Computed values

According to r2SCAN on r2SCAN+rVV10 geometries, a C atom (bonded to 3 H and N) of intact adsorbed HNEtMe on pristine Rh(111) (coverage = 1.01/nm2) has a Bader charge of C (ground state) of 0.28 e, a Bader charge of C (with the core hole, counting its charge) of -0.81 e and an adsorbate's gain of Bader electrons with the core hole (which overstates the charge transfer) of 0.41.

According to HSE06 hybrid DFT, the (Mg_Al–Mg_Al) defect complex in alpha-Al2O3 (charge 0, spin 1, about Ci symmetry, nucleus: Al with 6 O at 1.83 to 1.98 Å, 1.96 Å from the atom with the most spin, mean of 2 alike) (remark: the isotropic part lacks core polarization) has an isotropic ²⁷Al hyperfine coupling a of -6.59 MHz and an axial ²⁷Al hyperfine coupling b (A∥ = a + 2b) of 0.52 MHz.

At the r2SCAN meta-GGA level, an O atom (bonded to 1 In and 4 Zn; 2.44 Å from the defect) at interstitial H (charge +1; as a hydroxyl; nearest metals Zn at 2.4 Å, Zn at 2.5 Å, Zn at 2.6 Å, Zn at 2.7 Å and In at 2.7 Å) in non-crystalline In-Zn oxide of metal composition In:Zn = 1:2 (remark: such values missed their lab check; a learned potential made the glass) shows a quadrupole coupling C_Q of ¹⁷O of 2.51 MHz and a field-gradient asymmetry η of 0.54.

At the LAK on r2SCAN geometries level, an O atom (bonded to 1 In and 2 Ga; 3.83 Å from the defect) at an O vacancy holding two H (charge 0; as two H on metals; the missing O was bonded to 3 Ga; nearest metals Ga at 2.0 Å, Ga at 2.1 Å, Ga at 2.5 Å, Ga at 3.4 Å and In at 3.5 Å) in non-crystalline In-Ga oxide of metal composition In:Ga = 1:5 (remark: such values missed their lab check; a learned potential made the glass) shows a quadrupole coupling C_Q of ¹⁷O of 4.48 MHz.

According to binary-encounter-Bethe (BEB) theory on G0W0 levels//ωB97X-D3(BJ), gaseous CF3NO (name: trifluoronitrosomethane) (remark: this method missed its lab check) has a peak total electron-impact ionization cross section of 7.76 Å².

According to transition-state theory on rev-vdW-DF2//r2SCAN+rVV10, the ligand transfer F* + Si(CH3)4 → CH3* + SiF(CH3)3, which hands CH3 to a top Sc atom (originally bonded to 6 F) on ScF3(100) at its sixfold site (1.62 nm² cell) (remark: r2SCAN+rVV10 missed its lab check on barriers; the products lie above the transition state) has a log10 of the rate constant of crossing the barrier in s⁻¹ (from the adsorbed state, 150 °C) of -10.4, a log10 of the rate constant of crossing the barrier in s⁻¹ (from the adsorbed state, 250 °C) of -6.1 and a log10 of the rate constant of crossing the barrier in s⁻¹ (from the adsorbed state, 350 °C) of -3.2.

According to r2SCAN+rVV10, a polar o-phase (Pca21) HfO2 (111) film with 6 layers of metal ions and vacuum on both sides (polarization along c, 1×2 surface cell, positive and negative polar surfaces bearing 2 OH⁻ and 2 H⁺ respectively, Al-doped (2 on Hf sites, with 1 O vacancy, per 90 Å² cell), dopants in the surface cation layer on the positive side) (remark: not checked against measurements; includes a lasting rearrangement of the host; sensitive to the arrangement of H; the k-mesh can miss a band edge) has an ionisation energy (polarization's positive face) of 6.77 eV, an ionisation energy (polarization's negative face) of 6.20 eV, an electron affinity (polarization's positive face) of 2.26 eV, an electron affinity (polarization's negative face) of 1.69 eV and a calculated band gap (counting any surface states) of 4.51 eV.

At the r2SCAN meta-GGA level, antipolar orthorhombic Pbca Hf0.5Zr0.5O2 with a chromium cation fraction of 18.8% and a compensating oxygen-vacancy concentration of 4.69% of O sites (stress-free, Hf13Zr13Cr6O61 SQS supercell, one configuration) (remark: not checked against measurements) shows an energy relative to the polar Pca21 phase of 21.5 meV per formula unit.